Calculated properties

Within HISS, a (010)-oriented surface of GeSi3C3Sn (Amm2) (slab thickness = 17.2 Å) (remark: doubtful) is found to have an average DOS within approximately ±0.2 eV of the Fermi level of 0.190 states/eV per atom.

A (010) film of SrLa5Ag6 (about 8 Å thick ({110} on the underlying cubic axes), with Au for the outermost Ag) was studied in HSE06 hybrid DFT, where its average DOS within approximately ±0.2 eV of the Fermi level equals 0.746 states/eV per atom.

Within r2SCAN meta-GGA, the point defect V_Ga[0] (site 1 of 3) in Y4ZnGa3 (Pmm2) (supercell size: 32 atoms) is found to have an average DOS within approximately ±0.4 eV of the Fermi level of 0.874 states/eV per atom.

Within EAM (force field), Pt2NiCu9 (P-3m1) is found to have a lowest Γ-point phonon frequency excluding acoustic modes (imaginary reported as negative) of 70.84 1/cm.

Within BEEF-vdW, a film with its surfaces parallel to the (110) planes of Au2AgZn (around 10 Å in thickness) (remark: doubtful) is found to have an average DOS within approximately ±0.2 eV of the Fermi level of 0.221 states/eV per atom.

LaCoGe2Si (Fmm2) was studied in r2SCAN meta-GGA, where its B_0 equals 108 GPa.

Within MACE-MPA-0 (machine-learned potential), a neutral Cu vacancy in La4Cu4O4SSe3 (P4mm) (32-atom cell, from the pure elements) is found to have a ΔE_f of 0.06 eV.

The point defect Zr_La in LaRuAsO (P4/nmm) (Zr doping level: 12.5%) was studied in r2SCAN meta-GGA, where its lattice parameter a equals 4.111 Å, its cell parameter along the c axis equals 8.382 Å, its average distance from the dopant site to its 4 nearest neighbors equals 2.073 Å and its relative variation of the volume per atom equals -2.809 %.

Ru2Rh3Pt4 (C2/m) was studied in HSE06 hybrid DFT, where its calculated band gap E_g equals 0.00 eV.

A (0001)-oriented surface of hcp barium (P63/mmc) (slab thickness = 14.2 Å) was studied in WC, where its calculated band gap E_g equals 0.00 eV. Experiment gives bulk Ba (bcc, Im-3m) a band gap of 0 eV (a metal, no gap).

The point defect V_Ni[0] in PdNiIn2 (Fm-3m) (pure-element reservoirs, 32-atom supercell) was studied in HSE06 hybrid DFT (remark: doubtful: it includes the strain energy of another functional's geometry), where its ΔE_f equals 0.11 eV.

A (11-20)-oriented surface of Sr2Ni3 (P-3m1) (slab thickness = 8.1 Å) was studied in AM05, where its electron work function equals 1.88 eV.